DFT-PBEsol run on Mg2Nb2Se7 (C2/m) finished: shear modulus (Hill average) = 8.24 GPa, Young's modulus (Hill average) = 22.75 GPa, Poisson's ratio (Hill average) = 0.381, longitudinal speed of sound in a polycrystal = 3.150 km/s, transverse speed of sound in a polycrystal = 1.382 km/s, elastic Debye temperature = 153.8 K
PET-OMAD-S (machine-learned potential) run on CsAlTe₂ (C2, no. 5) (remark: doubtful) finished: shear modulus (Hill average) = 2.83 GPa, Young's modulus (Hill average) = 7.38 GPa, Poisson's ratio (Hill average) = 0.303, longitudinal speed of sound in a polycrystal = 1.599 km/s, transverse speed of sound in a polycrystal = 0.850 km/s, elastic Debye temperature = 80.13 K
PET-MAD-S 1.6+D3(BJ) (machine-learned potential) run on BaAl₂Te₄ (Cccm, no. 66) finished: shear modulus (Hill average) = 15.26 GPa, Young's modulus (Hill average) = 38.03 GPa, Poisson's ratio (Hill average) = 0.246, longitudinal speed of sound in a polycrystal = 3.087 km/s, transverse speed of sound in a polycrystal = 1.791 km/s, elastic Debye temperature = 180.9 K
PET-OMAD-S (machine-learned potential) run on TiRuCN (R3̄m, no. 166) finished: shear modulus (Hill average) = 94.60 GPa, Young's modulus (Hill average) = 253.0 GPa, elastic constant C11 = 467.7 GPa, elastic constant C12 = 167.0 GPa, elastic constant C13 = 200.9 GPa, elastic constant C33 = 299.2 GPa
PET-OMat-S (machine-learned potential) run on Sn₄Ge₇Pb (P3m1, no. 156) finished: shear modulus (Hill average) = 24.78 GPa, Young's modulus (Hill average) = 62.43 GPa, elastic constant C11 = 76.30 GPa, elastic constant C12 = 28.46 GPa, elastic constant C13 = 21.96 GPa, elastic constant C33 = 93.04 GPa
SevenNet-l3i5 (machine-learned potential) run on Zr₂TiO (C2/c, no. 15) finished: shear modulus (Hill average) = 44.45 GPa, Young's modulus (Hill average) = 122.0 GPa, highest zone-centre vibration of the computed cell = 367.3 cm⁻¹, energy of mixing from Zr3O and Ti3O in the R-3c structure = 4.265 meV/atom, Poisson's ratio (Hill average) = 0.372, longitudinal speed of sound in a polycrystal = 6.014 km/s
PET-OMAD-S (machine-learned potential) run on PbZnSSe (P3m1, no. 156) finished: shear modulus (Hill average) = 22.39 GPa, Young's modulus (Hill average) = 58.42 GPa, elastic constant C11 = 84.68 GPa, elastic constant C12 = 32.00 GPa, elastic constant C13 = 34.82 GPa, elastic constant C33 = 76.47 GPa
PET-MAD-S 1.6 (machine-learned potential) run on ZrHf₃N₄ (I4/mmm, no. 139) finished: shear modulus (Hill average) = 129.2 GPa, Young's modulus (Hill average) = 325.1 GPa, elastic constant C11 = 520.1 GPa, elastic constant C12 = 77.28 GPa, elastic constant C13 = 77.40 GPa, elastic constant C33 = 517.8 GPa